DFT results

| Formula | Space group | Theory | Remark | Result |
|---|---|---|---|---|
| Ca5Ge3O | I4/mcm | DFT-HSE06 | - | theoretical minimum direct band gap 0.30 eV |
| TlHoGeCl6 | P312, No. 149 | DFT-HSE06 | 4f levels left out | theoretical minimum direct band gap 4.79 eV; theoretical band gap including spin-orbit coupling 4.39 eV; theoretical lowest direct bandgap including spin-orbit interaction 4.64 eV |